Simulation summary

## ordered SiS0.5Se1.5 (C2/m, #12), C2/m atomic arrangement with 50% mixed pairs
PBEsol+D3(BJ) results
remark: doubtful: it includes the strain energy of another functional's geometry
formation energy: -0.41 eV per atom

## fcc iron (Fm-3m, #225), -1.5% axial strain along [110] at fixed cross-section
r²SCAN results
net magnetic moment: 2.79 μB per atom
experiment: Fe (fcc, Fm-3m): saturation moment per atom = 2.5 μB (film, metastable fcc, epitaxial, high-spin, lattice constant 3.65 A)

## Sr4Mg4SnPb3 (Pm), on the lattice of Sr4Mg4Ga3Sn
GGA-PBEsol results
density of states within about 0.4 eV of the Fermi level: 0.190 states/eV per atom

## C6H2B2F2Se4 (P-1)
mBEEF results
remark: doubtful: it includes the strain energy of another functional's geometry
formation energy: -0.44 eV per atom

## Rb2SeCl6 (Fm-3m, #225)
HSE results
elastic constant C44: 7.40 GPa
Poisson's ratio (Hill average): 0.267
longitudinal speed of sound in a polycrystal: 2.643 km/s
transverse speed of sound in a polycrystal: 1.490 km/s
elastic Debye temperature: 159.7 K

## Pd3Co (P63/mmc, #194)
rMS-RPBEl results
net magnetic moment: 0.80 μB per atom
experiment: Pd3Co (phase not stated): saturation moment per atom = 0.85 μB (extrapolated to 0 K and infinite field, magnetic induction)

## Sn4GeSiC2 (Pm)
r²SCAN results
volume: 22.5 Å³ per atom

## BiNbO4 (Cmc21), +2% uniaxial strain along [010]
GGA-PBEsol results
hole mass (harmonic mean over directions): 1.437 m_e
energy relative to the unstrained cell: 1.314 meV/atom
uniaxial stress, positive in tension: 1.879 GPa